Within MACE-MPA-0 (machine-learned potential), Al3As3In4Sb4 (space group #160) is found to have a volume per atom of 30 A^3/atom.
PdV5 (space group #65) was studied in r2SCAN+rVV10, where its volume per atom equals 13 A^3/atom.
Within OFR2, Cu2O2S2Sr2Zn (space group #139) is found to have a volume per atom of 15 A^3/atom.
Within SG4, B2AsN (space group P-4m2) (+1% biaxial strain in the (001) plane) is found to have a volume per atom of 10 A^3/atom.
Within PBEsol, GeO8PbSi2 (space group #71) is found to have a volume per atom of 10 A^3/atom.
Within LDA, In2GaSb3 (space group I-4m2) is found to have a volume per atom of 31 A^3/atom.
Within PBEsol, BaAu2TiTe4 (space group I222) is found to have a volume per atom of 31 A^3/atom.
Mo2Nb4Ru3 (space group #164) was studied in r2SCAN, where its volume per atom equals 16 A^3/atom.